| crystal | space group | system | functional | Ti displacement from the ideal lattice site [Å] |
|---|---|---|---|---|
| rutile SnO2 | P42/mnm | Ti on Sn's site, neutral | r²SCAN | 0.00 |
| wurtzite GaN | P63mc | Ti on Ga's site, charge +1 | r²SCAN | 0.02 |